DFT results

With r2SCAN meta-GGA, we obtain for Co2GaGe (1 1 0) in Fm-3m (4.0 Å thick film) (remark: doubtful: it includes the strain energy of another functional's geometry) a specific surface energy of 1.20 J/m^2. With MACE-MPA-0 (machine-learned potential), we obtain for CaNi2In2 (0 1 0) in C2/m (8.0 Å thick film) a specific surface energy of 0.88 J/m^2. Calculations on BaYCuSe3 (0 1 0) in P2_1/m (6.1 Å thick film) with vdW-DF-C09 (remark: doubtful: it includes the strain energy of another functional's geometry) yield a specific surface energy of 0.99 J/m^2. Calculations on the (100) surface of Zr4ZnIn in C2/m (14.6 Å film) with GGA-PBEsol yield a specific surface energy of 2.25 J/m^2. With GGA-PBEsol, we obtain for the (010) surface of HgZn2SSe2 in Cm (8.0 Å film) a specific surface energy of 0.32 J/m^2. With HSE06 hybrid DFT, we obtain for Rb2CdSnTe4 (1 0 0) in I-42m (4.4 Å thick film) a specific surface energy of 0.16 J/m^2. With AM05, we obtain for CdZn3O4 (1 0 0) in I-42m (11.7 Å thick film) (remark: doubtful: it includes the strain energy of another functional's geometry) a specific surface energy of 2.03 J/m^2. Calculations on InGa3N2As2 (11-20) in R3m (3.6 Å thick film) with GGA-PBEsol yield a specific surface energy of 0.10 J/m^2.